Compound, Symmetry, Case, Theory, Remark, Result
isolated Ir adatom at an Ge-alloyed B-type step edge on Ir(111) (Ge in alternate edge sites), -, -, transition-state theory on RPBE with r2SCAN+rVV10's prefactor, "the same calculation in r2SCAN+rVV10 missed its lab check on barriers; the adatom is metastable, as it's lower once it enters or rearranges the surface; the added element's arrangement is assumed", per-path rate constant for interlayer hopping down the step at 25 °C 100 s⁻¹; per-path rate constant for interlayer hopping down the step at 100 °C 12000 s⁻¹; per-path rate constant for interlayer hopping down the step at 250 °C 2.8e+06 s⁻¹; per-path rate constant for interlayer hopping down the step at 400 °C 5.8e+07 s⁻¹
otherwise hydrogen-terminated Ge(001) 2x1 surface, -, "reaction AsH3(g) → AsH2* + H* (dissociative adsorption) at the two atoms of one dimer (bare Ge and bare Ge), 2.56 nm² cell", rev-vdW-DF2//r2SCAN+rVV10, not checked against measurements, "adsorption energy prior to reaction, negative for binding -0.61 eV; reaction energy relative to the separated reactants -1.54 eV"
"O vacancy near the interface between amorphous Al2O3 and bixbyite In2O3(001), Al2O3 on top", -, "0.0 Å into the bixbyite In2O3 from interface 1, at a site bonded to 1 Al + 2 In", r2SCAN, one site in one model; shallow levels aren't counted, stable charge state with the Fermi level at the valence band maximum of bixbyite In2O3 2 e; stable charge state with the Fermi level at the conduction band minimum of bixbyite In2O3 0.00 e
the reaction CH3CHO* → CH3CO* + H* on Ni-terminated δ-Ni2Si(100) (axes b < a < c), -, -, harmonic transition-state theory on optB88-vdW//rev-vdW-DF2, the same calculation in rev-vdW-DF2 missed its lab check on barriers, "log10(kf/s⁻¹) at 200 °C 10.6; log10(kf/s⁻¹) at 300 °C 10.9; log10(kf/s⁻¹) at 400 °C 11.1; lg(k_rev/s⁻¹) at 300 °C, site-normalised, unit coverages 9.1; log10 of the reactive sticking coefficient at 300 °C 0.0"
bond-breaking step that turns adsorbed AlFI into adsorbed AlF plus iodine adatom on Al/Ni-terminated NiAl(110), -, -, RPBE//rev-vdW-DF2, -, Ea from the adsorbed reactant 0.22 eV
gas-phase CH3OH activation by PtCl2(CO)2 through oxidative addition to yield PtH(CH3O)Cl2(CO)2, -, -, transition-state theory with Eckart tunneling on r2SCAN-D4//ωB97X-D3(BJ), the same calculation in ωB97M-V missed its lab check on rates; may be far slower at low pressure, common logarithm of the high-pressure limiting rate coefficient in cm³ molecule⁻¹ s⁻¹ at 100 °C -47.0; common logarithm of the high-pressure limiting rate coefficient in cm³ molecule⁻¹ s⁻¹ at 200 °C -40.2; common logarithm of the high-pressure limiting rate coefficient in cm³ molecule⁻¹ s⁻¹ at 300 °C -35.7; common logarithm of the high-pressure limiting rate coefficient in cm³ molecule⁻¹ s⁻¹ at 400 °C -32.4
the second transition state in the aqueous cleavage of the Si-H bond of SiH(GeH3)F-H (a cluster model of SiGe) by water, -, "3 further explicit waters, in pure water, associative path; at this point: Si-H breaks and H transfer", B3LYP-D4/C-PCM, -, length of the Si–H bond to the leaving group 1.738 Å; magnitude of the imaginary vibrational frequency 939 cm^-1
rupture of the Si–N linkage upon H2F3⁻ attack on Si(NH2)2(OH)–NHSiH3 (a molecular model of silicon nitride) in aqueous media, -, "3 further explicit waters, etchant at 1 mol/L, associative path", ωB97M-V/C-PCM//B3LYP-D4, "this method missed its lab check; the change with temperature is unreliable; probably overstates the barrier, as another protonated group would leave first; ωB97M-V's Si-N barriers are far below those from measured etch rates", log10 of the reaction rate per bond in 1/s from the Eyring equation at 80 °C with 1 M etchant 4.9
zinc blende AlN co-doped with 8.33% Mg and 8.33% Hf on the cation sites, -, "stress-free, one quasi-random Al40Mg4Hf4N48 cell", HSE06 on r2SCAN+rVV10 geometries, this method missed its lab check, calculated VBM–CBM gap (counting any defect levels) 3.3 eV
gas-phase dissociative electron attachment e⁻ + InMe(NHMe) → In(NHMe)⁻ + CH3, -, -, ωB97M-V//ωB97X-D3(BJ), not checked against measurements, thermochemical onset at 0 K 0.79 eV
Cl-for-Al substitution at the CSL interface of RuAl(110) and WC-type TaN(0001) (Ta-terminated), -, "one solute atom per 1.51 nm², matched at 6:10 surface cells, rotated by 24.7°, TaN strained by 1.6% and -0.5%", RPBE, "the same calculation in r2SCAN missed its lab check; an idealized interface, with no sites tried inside the TaN; the conductor would break within itself first", "Rice-Wang embrittlement energy per solute atom, signed negative for embrittlers and positive for cohesion enhancers, solute ending up on the RuAl fracture surface -2.23 eV"
α-GaN, -, "boron at an interstitial site (B_i), charge +3, no free-carrier scattering, 1e20 defects/cm³, averaged over directions", r2SCAN + T-matrix and Boltzmann transport, this method missed its lab check on dopants that give free carriers; the defect's scattering is probably a little low, lattice thermal conductivity κL at 300 K for a boundary mean free path of 20 nm 13.5 W/m-K; lattice thermal conductivity κL at 300 K for a boundary mean free path of 100 nm 24.5 W/m-K; lattice thermal conductivity κL at 300 K for a boundary mean free path of 1000 nm 37.5 W/m-K
gas-phase reaction Hf(NMe2)3(OSiH3) → Hf(NMe2)2(OSiH3) + NMe2, -, -, PBE0-D3(BJ), -, "r(Hf-N), leaving ligand, reactant geometry 2.023 Å; total WMBO to the leaving ligand 0.98; relaxed bond force constant k_relaxed for the bond that dissociates 314 N/m; Bader charge of the leaving ligand in the reactant -0.59 e; electronic bond dissociation energy without fragment relaxation 409 kJ/mol"
unsupported (111) nanosheet comprising 3 cationic layers of c-HfO2 (Fm-3m), -, "bare, held to its symmetry", r2SCAN+rVV10, not checked against measurements; keeps its phase only while its symmetry is held, "cation-plane spacing d(1–2), numbered from the outermost plane, mean of top and bottom 2.872 Å"
zinc-blende GaSb, F-43m, "C on Sb's site, charge -1, no free-carrier scattering", r2SCAN + T-matrix and Boltzmann transport, this method missed its lab check on dopants that give free carriers; the defect's scattering is probably a little low, "lattice contribution to the thermal conductivity at 300 K with 1 × 10¹⁷ defects per cm³ 36.2 W/m-K; lattice component of the thermal conductivity at 300 K with 1 × 10¹⁸ defects per cm³ 35.9 W/m-K; κL at 300 K with 1 × 10¹⁹ defects/cm³ 33.1 W/m-K; phononic thermal conductivity at 300 K with 1 × 10²⁰ defects per cubic centimeter 21.6 W/m-K; κph (T = 300 K, n_def = 1 × 10²¹ cm⁻³) 8.49 W/m-K"
Σ5 (001) twist grain boundary in rock-salt HfN, -, -, PBEsol, not checked against measurements; the cut leaves faces that lie above the crystal's plain ones, work of separation per unit area 1.70 J m⁻²